DFT results

[r2SCAN+U+rVV10 shifted to the HSE06 gap] jokokuite (MnSO₄·5H₂O): direct absorption edge (α = 1 μm⁻¹) = 7.23 eV, calculated E_onset − Eg = 2.05 eV, direct absorption edge (α = 10 μm⁻¹) = 8.43 eV, coefficient of direct absorption for 589 nm light = 0.00 per μm, ideal PCE at 0.5 μm absorber thickness (direct transitions only) = 0.0 %
[r2SCAN shifted to the HSE06 gap] KTl₂Rh₃F₁₂ (potassium thallium rhodium fluoride) [R3̄m, No. 166]: direct absorption edge (α = 1 μm⁻¹) = 3.41 eV, calculated E_onset − Eg = 0.19 eV, direct absorption edge (α = 10 μm⁻¹) = 3.81 eV, coefficient of direct absorption for 589 nm light = 0.00 per μm, ideal PCE at 0.5 μm absorber thickness (direct transitions only) = 1.7 %
[r2SCAN+rVV10 shifted to the HSE06 gap] C₂₄H₃₂N₁₀O₁₀Zn [P1̄, No. 2]: direct absorption edge (α = 1 μm⁻¹) = 3.54 eV, calculated E_onset − Eg = 0.03 eV, direct absorption edge (α = 10 μm⁻¹) = 4.26 eV, coefficient of direct absorption for 589 nm light = 0.00 per μm, ideal PCE at 0.5 μm absorber thickness (direct transitions only) = 0.9 %
[r2SCAN shifted to the HSE06 gap] BiCd₂O₂(PO₄) [Cmc2₁, No. 36]: direct absorption edge (α = 1 μm⁻¹) = 4.21 eV, calculated E_onset − Eg = 0.03 eV, direct absorption edge (α = 10 μm⁻¹) = 5.31 eV, coefficient of direct absorption for 589 nm light = 0.00 per μm, ideal PCE at 0.5 μm absorber thickness (direct transitions only) = 0.0 %